Calculated properties

Q: What does r2SCAN+rVV10 give for a surface O atom (bonded to Zn and Ga, and to Si of the adsorbate; 0.5 Å below the adsorbate-free surface's top heavy atom) beside intact adsorbed Si(OEt)4 on a-InGaZnO₄ functionalized with OH at 6.9 groups/nm² (adsorption density 0.86 nm⁻²) (remark: one small patch, and a learned potential made the glass; the surface is metastable, as it has a lower form; partly dissociated, with a bond stretched by over 18%; a bond of the surface opens)?
A: The bond length O-Zn is 1.92 Å, the bond length O-Ga is 1.98 Å and the bond length O-Si (to the adsorbate) is 1.69 Å.